Simulation summary

Q: What does HSE06 give for interstitial O near the interface of amorphous Hf0.5Zr0.5O2 on amorphous SiO2 (1.2 Å into the amorphous Hf0.5Zr0.5O2 from interface 1, bonded to 3 Zr at charge +1, bonded to 3 Zr at charge -2) (remark: one site in one model; a metastable level; includes a wider rearrangement of the stack; the defect moves or rebonds away from this site; not converged with the cell's size; this method missed its lab check)?
A: The transition level above valence band of amorphous Hf0.5Zr0.5O2 (0/-1) is 1.84 eV, the transition level below conduction band of amorphous Hf0.5Zr0.5O2 (0/-1) is 3.46 eV, the transition level above valence band of amorphous SiO2 (0/-1) is 2.60 eV and the transition level below conduction band of amorphous SiO2 (0/-1) is 4.87 eV.